DFT results

* clean amorphous HfO2 surface, etch step *HfBr + HBr(g) → *HfBr-Br + H (on 1 O) (HBr splitting its H-Br bond; once the site has reacted with 1 HBr), cell area 1.19 nm²: r2SCAN+rVV10 (remark: not checked against measurements; a barrierless path may exist; a lower path may exist; one patch of a glass that a learned potential made; the product is barely a minimum) reverse barrier 0.00 eV
* threefold-coordinated Si atom bonded to two Ge and one O close to the interface between a HfO2/SiO2 bilayer and Si0.75Ge0.25(001) epitaxially strained to Si, 0.4 Å into the Si0.75Ge0.25 from interface 4, the lower (001) face of Si0.75Ge0.25 against SiO2, total charge 0, reaction: Si• + HF → Si-F + H: RPBE (remark: one path at one site in one model; the released atom ends up bonded, not free; an end point may not be fully relaxed; more than one step, with one saddle converged; not checked against measurements) reverse barrier 2.21 eV
* unmodified β-Mo2N(001) surface, etch step *NH2 + *NH → *N + NH3(g) (NH3 forming from NH2 and a neighbouring NH; once the site has reacted with 3 HBr), cell area 1.44 nm²: r2SCAN+rVV10 (remark: not checked against measurements; its electronic state is in doubt; other bonds change too; r2SCAN+rVV10's magnetism here may be an artefact; the initial surface may have a lower form; the surface is metastable, as it has a lower form) activation energy of the reverse reaction, measured from the adsorbed products 1.51 eV
* amorphous Si2N2O with 1.7 NH2, 3.4 OH and 3.4 NH per nm², etch step (*NH)(*O)Si(OH)2 + H2O(g) + H2O(g) → (*NH)Si(OH)3 + *OH + H2O(g) (H2O breaking the Si-O back bond, with a second H2O as the proton's relay; once the site has reacted with 1 H2O), at the Si that starts bonded to O at 1.62, O at 1.63, O at 1.66 and N at 1.71 Å, whose 1.66 Å bond breaks, 1.18 nm² cell: RPBE//r2SCAN+rVV10 (remark: r2SCAN+rVV10 missed its lab check on barriers; a higher saddle may lie on the way; its edge-sharing tetrahedra may be unusually reactive; one patch of a glass that a learned potential made; one site of one small amorphous model; the saddle covers only a later part of the step; the saddle covers only part of the step; the surface is metastable, as it has a lower form) activation energy of the reverse reaction starting from the adsorbed products 1.26 eV
* hydroxylated anatase TiO2(001) (4.7 terminal OH nm⁻²), reaction O-H* + (O)2Ti(NMe2)2* → (O)3Ti(NMe2)* + HNMe2 (later ligand exchange; following O-H* + Ti(NMe2)4 → O-Ti(NMe2)3* + HNMe2 and then O-H* + O-Ti(NMe2)3* → (O)2Ti(NMe2)2* + HNMe2; the grafted Ti is bonded to two O of the surface), surface supercell of 1.28 nm²: r2SCAN+rVV10 (remark: this method missed its lab check on barriers; a lower path may exist; other bonds change too; the proton has already passed before the step; the starting fragment isn't quite the equation's) reverse reaction barrier relative to the adsorbed product state 1.42 eV, overall activation energy, largest rise from any state to a later one, with desorption included 1.50 eV
* undercoordinated Si atom with one dangling bond and one bond each to Ge, O and Si in the vicinity of the interface of SiO2 with strained Si0.5Ge0.5(001) lattice-matched to Si, 0.7 Å into the Si0.5Ge0.5 from interface 2, total charge 0, reaction: Si• + H2O → Si-OH + H: HSE06 (remark: one path at one site in one model; the bonds that change differ from those named; the released atom ends up bonded, not free; only one step of a longer route, starting from an intermediate; not checked against measurements) reverse barrier 0.77 eV
* clean InAs(111)B-2×2, reaction AsH3(g) → AsH2* + H* (dissociative adsorption) at two atoms of one trimer (bare As and bare As), 1.92 nm² cell: rev-vdW-DF2//r2SCAN+rVV10 (remark: r2SCAN+rVV10 missed its lab check on barriers; other bonds change too) reverse barrier 0.43 eV
* Si DB with Si_2O backbonding near the HfO2/Si(001) interface, 0.6 Å into the Si from interface 2, the lower (001) face of Si against HfO2, total charge 0, reaction: Si• + H2O → Si-OH + H: LC-ωPBE (remark: one path at one site in one model; the released atom ends up bonded, not free; an end point may not be fully relaxed; more than one step, with one saddle converged; not checked against measurements) reverse barrier 1.55 eV
* (110)-oriented rutile SnO2 with a bare surface, ligand transfer O* + COF2 → O-COF* + F*, which hands F to a top Sn atom (originally bonded to 5 O), cell area 1.29 nm²: ωB97M-V//r2SCAN+rVV10 (remark: not checked against measurements; a barrierless path may exist; a higher saddle may lie on the way; sensitive to the slab's thickness; the saddle covers only a later part of the step; the saddle covers only part of the step) reverse barrier 1.80 eV
* dangling bond of As3≡Ga• type near the GaAs(110)/HfO2 interface, 1.0 Å into the GaAs from interface 2, the lower (110) face of GaAs against HfO2, total charge 0, reaction: Ga• + H2O → Ga-OH + H: r2SCAN+rVV10 (remark: one path at one site in one model; the released atom ends up bonded, not free; not checked against measurements) reverse barrier 0.85 eV
* Si DB with Si_2O backbonding near the HfSiO4/Si(001) interface, 0.7 Å into the Si from interface 1, the upper (001) face of Si against HfSiO4, total charge 0, reaction: Si• + H2O → Si-OH + H: r2SCAN (remark: one path at one site in one model; the released atom ends up bonded, not free; more than one step, with one saddle converged; not checked against measurements) reverse barrier 1.02 eV
* uncovered GaP (110) crystal face, etch step *GaCl + Cl2(g) → *GaCl-Cl + Cl (on 1 P), where Cl is shared with Ga (Cl2 splitting its Cl-Cl bond; once the site has reacted with 1 Cl2), in-plane cell area of 1.25 nm²: r2SCAN+rVV10 (remark: not checked against measurements; a barrierless path may exist; a higher saddle may lie on the way; a lower path may exist; the molecule first splits at other atoms; the saddle covers only a later part of the step; the saddle covers only part of the step) reverse barrier 0.13 eV